First-principles data

Calculations on TaLiO2 (P63/mmc) with HSEsol yield a V/N of 9.3 Å^3/atom.